Calculated properties

## reaction MoH2(EtCp)* → MoH2* + (EtCp)* on Mo(110)
harmonic transition-state theory on r²SCAN+rVV10//rev-vdW-DF2 results
remark: the same calculation in rev-vdW-DF2 missed its lab check on barriers; a much lower path may exist; DFT didn't follow the whole path
log10 of the forward rate coefficient in s⁻¹ at 200 °C: -2.6
log10 of the forward rate coefficient in s⁻¹ at 300 °C: 0.1
log10 of the forward rate coefficient in s⁻¹ at 400 °C: 2.0
log10 of the reverse rate coefficient in s⁻¹ per surface site at 300 °C, for unit coverages of the reacting species: 1.0

## TiO2 in the rutile structure with Y on 2 of the Ti sites and 1 O site left vacant in 8 formula units, lowest arrangement found, (110) film clamped to the lattice of SnO2, space group Imm2
HSE06 on r²SCAN+rVV10 geometries results
remark: not checked against measurements; for one orientation of the dopants
theoretical Eg: 4.10 eV

## monoclinic HfO2 in P21/c, point defect Ir_Hf, net spin 0 μB at charge -1 and 1 μB at charge -2
DD-r²SCAN results
remark: a lower electronic state was found; one charge is never the lowest (negative U); one vibration describes it poorly; the host also self-traps holes; such values missed their lab check
0 K emission peak width (FWHM) for capture of a VBM hole by the -2 charge state: 0.41 eV

## CoSi2 in Fm-3m, dissolved Cu, rich limits set by the pure elements or spontaneous vacancies, ignoring other compounds
RPBE on r²SCAN geometries results
remark: not checked against measurements; a lower, disordered structure isn't counted; this route is in doubt
equilibrium interstitial diffusion activation energy Q in the Co-rich limit, measured from its lowest-energy site: 2.64 eV
equilibrium interstitial diffusion activation energy Q in the Si-rich limit, measured from its lowest-energy site: 3.34 eV

## C2H4(a) → 2 CH2(a) over Ru(10-11)
rev-vdW-DF2 results
remark: not checked against measurements
energy change of the surface reaction, each species adsorbed on its own: -0.31 eV

## removal of SiH3 from gaseous SnH(SiH3) to leave SnH
B2GP-PLYP-D3(BJ)//ωB97X-D3(BJ) results
remark: not checked against measurements
bond dissociation energy at 0 K: 2.19 eV

## bare Co(0001), HfCl4 adsorbed on a full inhibitor layer of butanethiol (bound by BuSH → C4H9S* + ½ H2; 6.1 per nm²), 1.47 nm² cell, gas at 10 Pa
transition-state theory on rev-vdW-DF2//r²SCAN+rVV10 results
remark: not checked against measurements; with estimated vibrations
log10 of the equilibrium fractional coverage by the intact molecule at 250 °C, ignoring reactions: -11.0

## zinc-blende SiC, point defect Na_i, charge +1, no free-carrier scattering
r²SCAN + T-matrix and Boltzmann transport results
remark: this method missed its lab check on dopants that give free carriers; the defect's scattering is probably a little low; may not be converged in the phonon mesh
concentration of defects at which the phonon thermal conductivity at 300 K falls by 10%: 7.3e+18 cm⁻³
concentration of defects at which the phonon thermal conductivity at 300 K falls by 50%: 1.4e+20 cm⁻³

## dissociative ionization of gas-phase BOCl by electron impact to give BO⁺ + Cl + 2e⁻
CCSD(T)//ωB97X-D3(BJ) results
remark: not checked against measurements
thermochemical reaction threshold ΔE(0 K): 18.09 eV

## amorphous SiO2 surface bearing 4.1 OH groups per nm², reaction [C7H17NO2Si]H* + Hf(NMe2)4 → [C7H17NO2Si]Hf(NMe2)3* + HNMe2 (Hf(NMe2)4 = tetrakis(dimethylamido)hafnium) at a full inhibitor layer of (3-aminopropyl)triethoxysilane (bound by APTES + H* → SiC7H18NO2* + C2H6O; 1.4 per nm²), less one molecule per cell,, 1.45 nm² cell
rev-vdW-DF2//r²SCAN+rVV10 results
remark: not checked against measurements; one patch of a glass that a learned potential made; other bonds change too; the slab has a lower form
energy of the adsorbed products relative to the separated reactants: -0.70 eV
reaction energy from the separated reactants to the separated products: -0.04 eV

## amorphous ternary oxide containing indium and zinc in a mole ratio of 5 to 1, O atom (bonded to 3 In and 1 Zn; 3.80 Å from the defect) at interstitial H (charge +1; as a hydroxyl; nearest metals In at 2.5 Å, In at 2.7 Å, In at 2.8 Å, In at 2.8 Å and In at 2.9 Å)
HSE06 on r²SCAN geometries results
remark: such values missed their lab check; a learned potential made the glass
electric quadrupole coupling constant C_Q of the O-17 nucleus: -3.20 MHz

## reaction Mo(HN(CH3)2)(N(CH3)2)2N* → Mo(N(CH3)2)2N* + HN(CH3)2* on Mo/N-terminated β-Mo2N(001)
r²SCAN+rVV10//rev-vdW-DF2 results
remark: the same calculation in rev-vdW-DF2 missed its lab check; only an estimate, as no saddle converged
forward barrier Ea,fwd, referenced to the adsorbed reactant: 1.36 eV

## 4H-SiC (P63mc) with Ge on 0.781% of the C sites (3.8×10²⁰ cm⁻³), periodic array of neutral dopants, site beside 4 Si (quasi-cubic), at the undoped r2SCAN lattice, site symmetry 3m, no spin-orbit coupling
r2SCAN results
remark: not checked against measurements
theoretical intrinsic band gap of the host material: 2.605 eV

## gas-phase dissociation GaMe2(NH2) → GaMe(NH2) + CH3
PBE0-D3(BJ)//ωB97X-D3(BJ) results
remark: not checked against measurements
bond dissociation energy at 0 K: 3.18 eV

## amorphous InGaZnO4 of low density (5.24 g/cm³), O atom (bonded to 1 In and 2 Ga; 2.55 Å from the defect) at an O vacancy holding one H (charge -1; as H on metal; the missing O was bonded to 2 Ga and 1 Zn; nearest metals Ga at 1.4 Å, Ga at 1.4 Å, Zn at 1.9 Å, Ga at 3.8 Å and In at 3.8 Å)
r2SCAN results
remark: not checked against measurements; a learned potential made the glass; metals trap two of the electrons, and in HSE06 such forms are almost never as stable as charge +1; without the cell's charged background, about 0.2 eV higher per unit of positive charge; with the core hole its sign may differ
O 1s binding energy shift without final-state effects, relative to the O average in the defect-free film: 0.02 eV
O 1s binding energy shift in the initial-state approximation, relative to the same atom without the defect: -0.15 eV

## bare (001)-oriented monoclinic WO3 surface, ordered monolayer of the thiol C2H6S (R-SH → RS* + H*, R = ethyl, H* on a surface anion)
optB88-vdW on rev-vdW-DF2 geometries results
remark: not checked against measurements; a small difference, which magnifies errors; at one density or more, protons moved, so the layer isn't quite the equation's product
incremental reaction energy per added molecule (1.84 → 3.69 nm⁻², negative if exothermic): -1.3 eV